Simulation summary

HSE06 run on YCo4Sn6 [I-42m], (001) surface, 13.9 Å film finished: WF = 4.90 eV
PBEsol run on trigonal HfOsP [#157], neutral vacant P site (next to 3 Hf and 6 Os), 27-atom cell, chemical potentials of the pure elements finished: defect formation energy = 1.44 eV
r2SCAN run on RhPdGa [I4mm], Au substituting for Pd, 1 in 9 finished: substitutional energy = 0.51 eV
PBEsol run on cubic CrMnCoSi [#216], neutral Mn-on-Si antisite, 32-atom cell, chemical potentials of the pure elements (remark: doubtful) finished: defect formation energy = 1.75 eV
LDA run on rhombohedral RuTlF6 [#166] finished: calculated VBM–CBM gap = 0.62 eV
r2SCAN+D3(BJ) run on trigonal K3NaP2O6F2 [#164], neutral interstitial P, 42-atom supercell finished: net spin magnetic moment per cell = 1 μB, maximum local spin moment = 0.105 μB
PBEsol+DMFT run on breathing pyrochlore CuInCr4S8, Sn on the Cr site, site fraction 1/8 finished: largest lasting magnetic moment of any d shell in the paramagnetic regime = 3.083 μB, maximum instantaneous local moment of a d shell = 3.315 μB
r2SCAN run on tetragonal NaBH4 [#137], Al on the B site, site fraction 1/8 finished: mean dopant–neighbour distance over the 4 closest atoms = 1.601 Å, ΔV_atom/V_atom = 7.235 %
HSE06+D3(BJ) run on orthorhombic TaMoS2Se2 [#26], sheet, thickness 1 layer (remark: doubtful: it includes the strain energy of another functional's geometry) finished: heat of formation = -0.83 eV per atom
vdW-DF3-opt2 run on (010) orthorhombic TiFeSi surface [#62], 5.8 Å slab finished: D(E) averaged from about 0.2 eV below to about 0.2 eV above EF = 0.955 states/eV per atom
r2SCAN run on trigonal Na3MoCl6 [#163], neutral vacant Cl site, 40-atom cell, chemical potentials of the pure elements finished: defect formation energy = 3.62 eV
PBEsol+DMFT run on B3 BeS, Pd on the Be site, site fraction 1/27 finished: largest lasting magnetic moment of any d shell in the paramagnetic regime = 0.559 μB, maximum instantaneous local moment of a d shell = 0.980 μB
SOGGA run on tetragonal MgCuZn2Se4 [#121] (remark: doubtful: it includes the strain energy of another functional's geometry) finished: heat of formation = -0.54 eV per atom
SevenNet-0 (machine-learned potential) run on tetragonal ScAl3Ge2Se2 [#139] finished: V/N = 19.7 Å³ per atom
SG4 run on orthorhombic NbNiGe [#62] finished: D(E) averaged from about 0.4 eV below to about 0.4 eV above EF = 0.628 states/eV per atom
HSE06 run on tetragonal Sc4RuCo [#97], neutral vacant Co site, 24-atom supercell finished: D(E) averaged from about 0.4 eV below to about 0.4 eV above EF = 0.770 states/eV per atom
PBEsol run on (110) tetragonal RhPd4Ni4 surface [#139], 5.6 Å slab finished: mean nearest-neighbor separation = 2.526 Å, geometric slab thickness excluding atomic radii = 3.670 Å, minimum atomic pair distance r_min = 2.461 Å
WC run on Ru3Ir [Pmmn], (100) surface, 8.5 Å film finished: D(E) averaged from about 0.2 eV below to about 0.2 eV above EF = 1.139 states/eV per atom
r2SCAN run on tetragonal TaNb2MoCo12 [#107], neutral vacant Nb site (site 1 of 2), 32-atom cell, chemical potentials of the pure elements (remark: doubtful: the cells may be in different spin or electronic states, so their differences needn't come from the stated change) finished: defect formation energy = 2.12 eV
optB88-vdW run on monoclinic NaSbS2 [#12] finished: absorption edge at α = 10 μm⁻¹ = 2.196 eV, R at 589 nm = 38.10 %, n at 589 nm = 4.183, 589 nm extinction coefficient = 0.409, n at 193 nm = 0.662, 193 nm extinction coefficient = 1.340
PBEsol run on rhombohedral Y3VO6 [#148] finished: D(E) averaged from about 0.4 eV below to about 0.4 eV above EF = 0.385 states/eV per atom, spin polarisation near the Fermi level = 100 %, maximum local spin moment = 1.640 μB
r2SCAN run on monoclinic Hg4ZnCd5S6Te4 [#8] finished: energy of mixing ΔE_mix (reference states: Hg2Cd3S3Te2 and Hg2Zn3S3Te2, both in space group R3m) = -10.91 meV per atom
HSE06+D3 run on SbN2F5 [Immm], As substituting for N, 1 in 8 finished: calculated largest eigenvalue gap in the neighborhood of the Fermi level = 3.225 eV, calculated gap between the highest occupied and lowest unoccupied levels = 3.225 eV
r2SCAN run on monoclinic Li2BaSrBi2 [#12] finished: VRH shear modulus G = 24.37 GPa, VRH-averaged elastic modulus E = 57.62 GPa, Voigt-Reuss-Hill Poisson ratio ν_VRH = 0.182, longitudinal wave velocity of the polycrystalline aggregate = 3.297 km s⁻¹, vt (polycrystal) = 2.055 km s⁻¹, Debye temperature from elastic constants = 213.4 K
r2SCAN run on orthorhombic Zr3InN [#63], neutral vacant Zr site (15-fold site), 30-atom supercell finished: D(E) averaged from about 0.4 eV below to about 0.4 eV above EF = 0.601 states/eV per atom
MACE-MPA-0 (machine-learned potential) run on (010) monoclinic Sr6SeTe5 surface [#12], 20.8 Å slab finished: surface energy γ = 0.57 J/m^2
PET-OMat-S (machine-learned potential) run on (0001) trigonal PdNi2 surface [#164], 12.4 Å slab finished: surface energy γ = 1.02 J/m^2
r2SCAN run on (100) tetragonal Mg2SnSiP4 surface [#82], 5.8 Å slab finished: calculated VBM–CBM gap = 1.16 eV
PET-MAD-S 1.6 (machine-learned potential) run on Ti2Pt3 [Cmcm] finished: bulk modulus B = 171 GPa
HSE06 run on monoclinic SrYO [#12] finished: calculated VBM–CBM gap = 0.00 eV
r2SCAN+SOC run on tetragonal Ra2LaMoO6 [#139], S on the O site, site fraction 1/18 finished: D(E) averaged from about 0.4 eV below to about 0.4 eV above EF = 0.417 states/eV per atom
PBEsol run on SrTl3, (111) film, with a thickness of about 8 Å finished: a = 6.893 Å, mean nearest-neighbor separation = 3.369 Å, distance between the outermost atomic planes = 5.779 Å